Simulation summary

1. hydrogen-passivated Ge(100)-2×1 surface with a single H on every dimer atom, Si atom (in Cl5Si2; bonded to 2 Cl and Si, and to Ge of the surface) of the adsorbed product of the step Ge-H* + Si2Cl6 → Ge-Si(SiCl3)Cl2* + HCl (SiCl3 = trichlorosilyl), coverage 0.78 per nm²: HSE06 ΔSCF on r2SCAN+rVV10 geometries (remark: not checked against measurements; the product may have lower forms) Si 2p3/2 BE shift (reference: Si attached to Si and 3 Cl in Si2Cl6 vapor) -2.96 eV
2. hydroxylated α-Al2O3(0001), with 5.1 terminal OH and 5.1 bridging OH per nm², Si atom (in C4H13N2Si; bonded to H and 2 N, and to O of the surface) of the adsorbed product of the step O-H* + SiH(NMe2)3 → O-SiH(NMe2)2* + HNMe2, coverage 0.73 per nm²: PBEsol ΔSCF on r2SCAN+rVV10 geometries (remark: not checked against measurements; the product may have lower forms) Si 2p3/2 binding energy shift referenced to Si bonded to H and 3 N in gaseous SiH(NMe2)3 0.33 eV
3. clean monoclinic ZrO2(-111) slab, Si atom (in SiH3; bonded to 3 H, and to O of the surface) of reacted SiH3Cl (split into SiH3 (on O) and Cl (on Zr)), coverage 0.75 per nm²: PBEsol ΔSCF on r2SCAN+rVV10 geometries (remark: not checked against measurements; other products may be lower) Si 2p3/2 photoelectron binding-energy shift ΔEb, taking Si bonded to 3 H and Cl in gaseous SiH3Cl as zero -1.72 eV
4. bare Pd(111) surface, Si atom (in ClSi; bonded to Cl, and to 3 Pd of the surface) of reacted Si2Cl6 (split into Cl3Si (on Pd), 2 × Cl (on Pd) and ClSi (on Pd)), coverage 0.95 per nm²: PBEsol ΔSCF on r2SCAN+rVV10 geometries (remark: not checked against measurements; other products may be lower) vacuum-referenced Si 2p3/2 binding-energy shift (work function of the adsorbate-free surface added) vs. gas-phase Si2Cl6 (Si bonded to 3 Cl and Si) -3.54 eV
5. clean CoSi2(111) surface with Si–Co–Si trilayer termination, Si atom (bonded to 4 I, and to Si of the surface) of intact adsorbed SiI4, coverage 0.91 per nm²: PBEsol ΔSCF on r2SCAN+rVV10 geometries (remark: not checked against measurements; at best metastable, as a reacted form is lower) Si 2p3/2 BE shift from Si with 4 bonded I neighbors in SiI4 vapor (WF of the adsorbate-free surface added) -2.58 eV
6. bare Ta(110) surface, Si atom (in C3H9Si; bonded to 3 C, and to 3 Ta of the surface) of reacted SiMe3Cl (split into C3H9Si (on Ta) and Cl (on Ta)), coverage 0.81 per nm²: RPBE ΔSCF on r2SCAN+rVV10 geometries (remark: not checked against measurements; other products may be lower) Si 2p3/2 core-level shift relative to Si bonded to 3 C and Cl in gas-phase SiMe3Cl (adsorbate-free surface's work function added) -2.32 eV
7. bare Rh(111) surface, Si atom (bonded to 2 C and 2 Cl) of intact adsorbed SiMe2Cl2, coverage 1.01 per nm²: PBEsol ΔSCF on r2SCAN+rVV10 geometries (remark: not checked against measurements; at best metastable, as a reacted form is lower) core-level Si 2p3/2 binding-energy shift (relative to Si bonded to 2 C and 2 Cl in gaseous SiMe2Cl2, after adding the adsorbate-free surface's work function) -0.70 eV
8. bare Ru(0001), Si atom (bonded to 2 C and 2 Cl) of intact adsorbed SiMe2Cl2, coverage 0.99 per nm²: r2SCAN ΔSCF on r2SCAN+rVV10 geometries (remark: not checked against measurements; at best metastable, as a reacted form is lower) core-level Si 2p3/2 binding-energy shift (relative to Si bonded to 2 C and 2 Cl in gaseous SiMe2Cl2, after adding the adsorbate-free surface's work function) -0.69 eV, initial-state part of the Si 2p3/2 shift (relative to Si bonded to 2 C and 2 Cl in gaseous SiMe2Cl2, after adding the adsorbate-free surface's work function) 1.68 eV, final-state (screening) part of the Si 2p3/2 shift (relative to Si bonded to 2 C and 2 Cl in gaseous SiMe2Cl2, after adding the adsorbate-free surface's work function) -2.37 eV
9. amorphous HfO2 with 6.7 F per nm², Si atom (bonded to 3 H and Si; one of 2 alike) of intact adsorbed Si2H6, coverage 0.84 per nm²: r2SCAN ΔSCF on r2SCAN+rVV10 geometries (remark: not checked against measurements; one small patch, and a learned potential made the glass; the surface is metastable, as it has a lower form) Si 2p3/2 BE shift (reference: Si attached to Si and 3 H in Si2H6 vapor) 0.08 eV, initial-state Si 2p3/2 CLS vs. Si with 3 H and one Si as nearest neighbors in Si2H6 vapor 1.31 eV, final-state contribution to the Si 2p3/2 core-level shift relative to Si bonded to 3 H and Si in gas-phase Si2H6 -1.23 eV
10. a-SiO2 with OH coverage of 4.1 nm⁻², Si atom (in I2Si; bonded to 2 I, and to 2 O of the surface) of the adsorbed product of the step O-H* + O-SiI3* → (O)2SiI2* + HI (earlier: SiI4 binds at O-H and loses I as HI), coverage 0.69 per nm²: HSE06 ΔSCF on r2SCAN+rVV10 geometries (remark: not checked against measurements; one small patch, and a learned potential made the glass; the surface is metastable, as it has a lower form; the product may have lower forms) Si 2p3/2 binding energy shift relative to Si bonded to 4 I in gas-phase SiI4 0.05 eV
11. β-Si3N4(0001) termination carrying 6.0 NH2 + 6.0 NH per nm², Si atom (in a molecule with no bond to the surface; bonded to 3 O and C) of intact adsorbed SiPh(OMe)3, coverage 0.67 per nm²: HSE06 ΔSCF on r2SCAN+rVV10 geometries (remark: not checked against measurements) core-level Si 2p3/2 binding-energy shift relative to Si bonded to 3 O and C in gaseous SiPh(OMe)3 -0.53 eV
12. dimerized Si(100) (2×1) fully covered by OH/H pairs, one per dimer, with the OH groups in line along one side of the row, Si atom (in Cl2Si; bonded to 2 Cl, and to O and Si of the surface) of reacted SiCl2 (turned into Cl2HOSi (with OH from the slab, on Si)), coverage 0.85 per nm²: r2SCAN ΔSCF on r2SCAN+rVV10 geometries (remark: not checked against measurements; the surface is metastable, as it has a lower form; other products may be lower) Si 2p3/2 binding energy shift relative to Si bonded to 2 Cl in gas-phase SiCl2 -2.72 eV, ΔBE_initial(Si 2p3/2) vs. Si bonded to 2 Cl in SiCl2(g) -0.42 eV, final-state contribution to the Si 2p3/2 core-level shift relative to Si bonded to 2 Cl in gas-phase SiCl2 -2.30 eV
13. bare AlN(10-10), Si atom (in H7NSi3; bonded to 2 H and N, and to N of the surface; one of 2 alike) of reacted trisilylamine (split into H7NSi3 (on N) and 2 × H (on Al)), coverage 1.08 per nm²: PBEsol ΔSCF on r2SCAN+rVV10 geometries (remark: not checked against measurements; other products may be lower) Si 2p3/2 photoelectron binding-energy shift ΔEb, taking Si bonded to 3 H and N in gaseous SiH3(NSi2H6) as zero -0.63 eV
14. bare NiSi(010), in the setting Pnma, whose b is the shortest axis, Si atom (bonded to 3 H and N, and to 2 Ni of the surface) of intact adsorbed SiH3(NEt2), coverage 0.89 per nm²: r2SCAN ΔSCF on r2SCAN+rVV10 geometries (remark: not checked against measurements; the thin slab distorts; the surface is metastable, as it has a lower form) core-level Si 2p3/2 binding-energy shift (relative to Si bonded to 3 H and N in gaseous SiH3(NEt2), after adding the adsorbate-free surface's work function) -0.81 eV, initial-state part of the Si 2p3/2 shift (relative to Si bonded to 3 H and N in gaseous SiH3(NEt2), after adding the adsorbate-free surface's work function) 2.20 eV, final-state (screening) part of the Si 2p3/2 shift (relative to Si bonded to 3 H and N in gaseous SiH3(NEt2), after adding the adsorbate-free surface's work function) -3.01 eV
15. pristine TiN(100), Si atom (in SiH2; bonded to 2 H, and to N of the surface) of the adsorbed product of the step SiH3* → SiH2* + H* (earlier: SiH3(NiPr2) dissociates at its bond to NiPr2), coverage 0.86 per nm²: r2SCAN ΔSCF on r2SCAN+rVV10 geometries (remark: not checked against measurements; the product may have lower forms) ΔBE(Si 2p3/2) vs. Si bonded to 3 H and N in SiH3(NiPr2)(g) (adsorbate-free surface work function added) -3.21 eV, initial-state part of the Si 2p3/2 shift (relative to Si bonded to 3 H and N in gaseous SiH3(NiPr2), after adding the adsorbate-free surface's work function) -0.23 eV, final-state (screening) part of the Si 2p3/2 shift (relative to Si bonded to 3 H and N in gaseous SiH3(NiPr2), after adding the adsorbate-free surface's work function) -2.98 eV
16. bare Ir(111) surface, Si atom (in SiH; bonded to H, and to 3 Ir of the surface) of the adsorbed product of the step SiH3* → SiH2* + H* (earlier: SiH4 dissociates at its bond to H), coverage 0.98 per nm²: PBEsol ΔSCF on r2SCAN+rVV10 geometries (remark: not checked against measurements; one H had left the Si atom beforehand, which the equation doesn't show; the product may have lower forms) Si 2p3/2 BE shift from Si with 4 bonded H neighbors in SiH4 vapor (WF of the adsorbate-free surface added) -1.74 eV
17. bare InP(110), Si atom (in Cl2HSi; bonded to H and 2 Cl, and to P of the surface) of reacted SiHCl3 (split into Cl2HSi (on P) and Cl (on In)), coverage 0.68 per nm²: PBEsol ΔSCF on r2SCAN+rVV10 geometries (remark: not checked against measurements; other products may be lower) Si 2p3/2 core-electron binding energy shift (ΔCEBE) from Si attached to H and 3 Cl in gaseous SiHCl3 -2.30 eV
18. bare bixbyite In2O3(111), Si atom (bonded to 2 N and 2 C) of intact adsorbed SiMe2(NMe2)2, coverage 0.56 per nm²: HSE06 ΔSCF on r2SCAN+rVV10 geometries (remark: not checked against measurements) Si 2p3/2 core-level shift relative to Si bonded to 2 N and 2 C in gas-phase SiMe2(NMe2)2 1.15 eV
19. gaseous tetramethylsilane (SiMe4), Si atom (bonded to 4 C), isolated molecule: CCSD(T) with a fixed core hole on r2SCAN+rVV10 geometries Si 2p3/2 binding energy shift relative to Si bonded to 4 H in gas-phase SiH4 -1.37 eV
20. Si0.5Ge0.5(100)-(2×1), with one Cl on each dimer atom, Si atom (in C6H16NSi; bonded to 2 H and N, and to Cl of the surface) of reacted SiH3(NiPr2) (split into C6H16ClNSi (with Cl from the slab, with no bond to the surface) and H (on Ge)), coverage 0.82 per nm²: HSE06 ΔSCF on r2SCAN+rVV10 geometries (remark: not checked against measurements; one random arrangement of the alloy; other products may be lower) Si 2p3/2 photoelectron binding-energy shift ΔEb, taking Si bonded to 3 H and N in gaseous SiH3(NiPr2) as zero 0.02 eV
21. bare GaN(10-10), Si atom (in H7NSi3; bonded to 3 H and N) of reacted trisilylamine (split into H7NSi3 (on N) and 2 × H (on Ga)), coverage 1.01 per nm²: HSE06 ΔSCF on r2SCAN+rVV10 geometries (remark: not checked against measurements; other products may be lower) Si 2p3/2 photoelectron binding-energy shift ΔEb, taking Si bonded to 3 H and N in gaseous SiH3(NSi2H6) as zero -0.62 eV
22. gaseous silicon tetrafluoride (SiF4), Si atom (bonded to 4 F), isolated molecule: CCSD(T) with a fixed core hole on r2SCAN+rVV10 geometries Si 2p3/2 binding energy shift relative to Si bonded to 4 H in gas-phase SiH4 4.62 eV
23. bare Al(111) surface, Si atom (in SiH2; bonded to 2 H, and to 3 Al of the surface) of the adsorbed product of the step SiH2Cl* → SiH2* + Cl* (earlier: SiH2Cl2 dissociates at its bond to Cl), coverage 0.91 per nm²: PBEsol ΔSCF on r2SCAN+rVV10 geometries (remark: not checked against measurements; the product may have lower forms) Si 2p3/2 CLS (reference: Si bonded to 2 H and 2 Cl in SiH2Cl2 gas, adsorbate-free surface WF added) -5.22 eV
24. TiSi2(001) (Strukturbericht C54, clean surface), Si atom (bonded to 2 Si and 2 Ti of the surface) of reacted SiI4 (split into Si (on Si and Ti) and 4 × I (on Ti)), coverage 0.64 per nm²: RPBE ΔSCF on r2SCAN+rVV10 geometries (remark: not checked against measurements; the thin slab distorts; the surface is metastable, as it has a lower form; other products may be lower) Si 2p3/2 BE shift from Si with 4 bonded I neighbors in SiI4 vapor (WF of the adsorbate-free surface added) -6.51 eV
25. bare TiO2 anatase (101) surface, Si atom (bonded to 3 C and Cl) of intact adsorbed SiMe3Cl, coverage 0.86 per nm²: HSE06 ΔSCF on r2SCAN+rVV10 geometries (remark: not checked against measurements; at best metastable, as a reacted form is lower) Si 2p3/2 core-electron binding energy shift (ΔCEBE) from the Si site with 3 C and one Cl as bonded neighbours in an isolated SiMe3Cl molecule -0.07 eV